When PbMg$_{4}$Ba$_{2}$Sb$_{3}$ [#115] is calculated with DFT (PBEsol) (remark: doubtful: the cell and its end members may not have kept one structure), the mixing energy relative to BaMg$_{2}$Pb$_{2}$ and BaMg$_{2}$Sb$_{2}$ in the P4/nmm structure is 6.859 meV atom⁻¹. We ran DFT (PBEsol) on HfSiC$_{2}$ [#160] and found that its ΔE$_{f}$ is 0.0 eV per atom. When B3 AlSb(110) (11.0 Å film) is calculated with r2SCAN meta-GGA, the avg. NN distance r$_{NN}$ is 2.660 Å, the slab thickness d between the centres of the outermost atoms is 9.242 Å and the shortest interatomic distance d$_{min}$ is 2.639 Å. When CuPt-ordered GaP$_{0.5}$As$_{0.5}$(11$\bar{2}$0) [#160] (5.8 Å film) is calculated with DFT (PBE) (remark: doubtful: it includes the strain energy of another functional's geometry), the specific surface energy is 0.7 J/m^2. We ran r2SCAN meta-GGA on arsenic substituting for tellurium (As$_\text{Te}$) in AlInCTe [#160] (25% As) and found that its calculated largest energy gap near the Fermi level is 0.793 eV and its calculated occupied-unoccupied gap is 0.000 eV. When AlTlPAs(11$\bar{2}$0) [#156] (8.2 Å film) is calculated with DFT (PBEsol), the EA is 4.2 eV. We ran DFT (PBE) on TiBeB [#187] and found that its average DOS within approximately ±0.4 eV of the Fermi level is 0.432 states/eV per atom. We ran DFT (PBEsol) on V substituting for Ge in NaLiGeTeO6 [R3] (1 in 4) and found that its total magnetic moment per cell is 0.999 Bohr magnetons and its highest spin magnetic moment among all atomic sites is 0.841 Bohr magnetons.